Simulation summary

According to r²SCAN+rVV10, BaInAlTe4 (space group P4/nbm, no. 125) has a rms displacement at 298 K (Te, c) of 0.120 Å and a rms displacement at 298 K (Te, perpendicular to c) of 0.127 Å.
According to HSE06+SOC, CB electrons in La3CuSiSe7 (space group P63, no. 173) has a Seebeck coefficient at 300 K (doping 1e+18 per cm³) of -500 μV/K, a Seebeck coefficient at 300 K (doping 1e+19 per cm³) of -305 μV/K, a Seebeck coefficient at 300 K (doping 1e+20 per cm³) of -128 μV/K and a Seebeck coefficient at 300 K (doping 1e+21 per cm³) of -14 μV/K.